DFT results

Q: What does PBEsol give for the Th-Zn compound ThZn2 [#191] (sheared by +1.2% between the [1-100] and [11-20] axes)?
A: The density of states within about 0.2 eV of the Fermi level is 0.995 states/eV per atom, the energy relative to the unstrained cell is 0.493 meV/atom and the shear stress is 0.647 GPa.

Q: What does PBEsol give for PtPdGeSi [Pmc21] (-0.8% uniaxial strain along [001])?
A: The density of states within about 0.2 eV of the Fermi level is 0.247 states/eV per atom, the energy relative to the unstrained cell is 0.574 meV/atom and the uniaxial stress, positive in tension is -1.345 GPa.

Q: What does PBEsol give for HgS (mercury sulfide) [#152]?
A: The density of states within about 0.2 eV of the Fermi level is 0.366 states/eV per atom.

Task: estimate the PW91 result for the Ti-Nb-Ru compound TiNbRu2 [#225] (remark: doubtful).
Answer: density of states within about 0.2 eV of the Fermi level 0.843 states/eV per atom

Task: estimate the PBE+D3(BJ) result for TaMoS2Se2 [#187].
Answer: density of states within about 0.2 eV of the Fermi level 0.448 states/eV per atom

Task: estimate the vdW-DF-cx result for the Sc-V-Pt-Cu compound Sc2V2PtCu [#123].
Answer: density of states within about 0.2 eV of the Fermi level 0.940 states/eV per atom

Task: estimate the PBEsol result for the Nb-W-Mo compound Nb2WMo2 [#166] (-3% biaxial strain parallel to (0001), zero out-of-plane strain).
Answer: density of states within about 0.2 eV of the Fermi level 0.513 states/eV per atom and mean in-plane stress, positive in tension -19.29 GPa

Q: What does PBEsol give for Pd2InSb (palladium indium antimonide) [#51]?
A: The density of states within about 0.2 eV of the Fermi level is 0.457 states/eV per atom.

Task: estimate the PBEsol+SOC result for Sc2Ga2As3N [#139].
Answer: density of states within about 0.2 eV of the Fermi level 0.189 states/eV per atom

Q: What does AM05 give for the Li-Pd-Al compound Li2PdAl [#216]?
A: The density of states within about 0.2 eV of the Fermi level is 0.366 states/eV per atom and the mean Fermi velocity is 8.470 10⁵ m/s.

Task: estimate the revPBE result for the Sc-Nb-Sn compound ScNbSn4 [#22] ((010) plane strained biaxially by +1%).
Answer: density of states within about 0.2 eV of the Fermi level 0.487 states/eV per atom, energy relative to the unstrained cell 3.274 meV/atom and mean in-plane stress, positive in tension 2.075 GPa

Q: What does PBEsol give for Fe2PtNi [Pmmm]?
A: The density of states within about 0.2 eV of the Fermi level is 0.640 states/eV per atom, the mean Fermi velocity is 4.047 10⁵ m/s, the spin polarisation near the Fermi level is -40.05 % and the largest spin moment on one atom is 2.670 μB.

Q: What does WC give for a two-dimensional structure of TiSeTe?
A: The density of states within about 0.2 eV of the Fermi level is 0.460 states/eV per atom.

Q: What does r²SCAN give for fluorite-type CoSi2 [Fm-3m] (+0.8% biaxial strain in the (001) plane)?
A: The density of states within about 0.2 eV of the Fermi level is 0.323 states/eV per atom and the mean Fermi velocity is 7.896 10⁵ m/s.

Task: estimate the LDA result for Sc2AgSnN4 [P-6m2].
Answer: density of states within about 0.2 eV of the Fermi level 0.291 states/eV per atom

Task: estimate the r²SCAN result for RuNiGe4 (ruthenium nickel germanide) [#166] (+2% biaxial strain parallel to (10-10), zero out-of-plane strain).
Answer: density of states within about 0.2 eV of the Fermi level 0.475 states/eV per atom, energy relative to the unstrained cell 10.57 meV/atom and mean in-plane stress, positive in tension 5.279 GPa